* CaIr2SiGe (space group P4/nmm), (100) surface, 8.3 Å film: r²SCAN-L electronic DOS in a window of about ±0.2 eV centered on the Fermi energy 0.418 states/eV per atom
* ScInO (scandium indium oxide) (space group R$\bar{3}$m), (11$\bar{2}$0)-oriented surface, thickness t = 10.3 Å: r²SCAN electronic DOS in a window of about ±0.2 eV centered on the Fermi energy 0.300 states/eV per atom
* MgYPt$_{2}$ intermetallic, (110) thin film, approximately 7 Å thick: optB86b-vdW (remark: doubtful) electronic DOS in a window of about ±0.2 eV centered on the Fermi energy 0.300 states/eV per atom
* Y$_{2}$NiIn intermetallic (space group P4/mmm): r²SCAN electronic DOS in a window of about ±0.2 eV centered on the Fermi energy 0.544 states/eV per atom
* HfZrSbAs(11$\bar{2}$0) slab (space group P$\bar{3}$m1), thickness t = 9.7 Å: PBEsol electronic DOS in a window of about ±0.2 eV centered on the Fermi energy 0.529 states/eV per atom
* RuCuZn$_{2}$ intermetallic (space group R$\bar{3}$m), (10$\bar{1}$0)-oriented surface, thickness t = 7.7 Å: HSE06 electronic DOS in a window of about ±0.2 eV centered on the Fermi energy 0.393 states/eV per atom
* CaCu$_{9}$Cd$_{2}$ intermetallic (space group P4/mbm), (100)-oriented surface, thickness t = 12.4 Å: r²SCAN+SOC electronic DOS in a window of about ±0.2 eV centered on the Fermi energy 0.298 states/eV per atom
* Li2InSbSe4 (space group I-4m2): PBEsol electronic DOS in a window of about ±0.2 eV centered on the Fermi energy 0.124 states/eV per atom
* MnCu$_{4}$S$_{5}$ (manganese copper sulfide) (space group I$\bar{4}$), (100)-oriented surface, thickness t = 4.0 Å: r²SCAN electronic DOS in a window of about ±0.2 eV centered on the Fermi energy 0.412 states/eV per atom, electron spin polarization in an energy window around E$_{F}$ 0.99 %, maximum site-projected spin moment 2.668 μB
* Y$_{2}$PtTe (yttrium platinum telluride), (11$\bar{2}$0) thin film, ~10 Å thick, indexed on the ordered crystal's axes: HSE06 electronic DOS in a window of about ±0.2 eV centered on the Fermi energy 0.434 states/eV per atom
* Mg3HfAu4 (space group P4/mmm), (110) surface, 9.1 Å film: HSE06 (remark: doubtful) electronic DOS in a window of about ±0.2 eV centered on the Fermi energy 0.445 states/eV per atom
* ZrTi$_{2}$Te$_{4}$ (zirconium titanium telluride) (space group C2/m): r²SCAN electronic DOS in a window of about ±0.2 eV centered on the Fermi energy 0.714 states/eV per atom
* Pd$_{2}$AsTe(11$\bar{2}$0) slab (space group P$\bar{6}$m2), thickness t = 4.0 Å: MGGAC (remark: doubtful) electronic DOS in a window of about ±0.2 eV centered on the Fermi energy 0.703 states/eV per atom
* La$_{3}$Rh$_{2}$PtSn$_{3}$ intermetallic (space group P$\bar{6}$2m), (10$\bar{1}$0)-oriented surface, thickness t = 19.4 Å: r²SCAN+SOC electronic DOS in a window of about ±0.2 eV centered on the Fermi energy 0.556 states/eV per atom
* LaNiGa$_{3}$ intermetallic (space group I$\bar{4}$m2): HSE06 electronic DOS in a window of about ±0.2 eV centered on the Fermi energy 0.349 states/eV per atom
* AuSb (gold antimonide) (space group Fm$\bar{3}$m), (110)-oriented surface, thickness t = 4.0 Å: BEEF-vdW electronic DOS in a window of about ±0.2 eV centered on the Fermi energy 0.786 states/eV per atom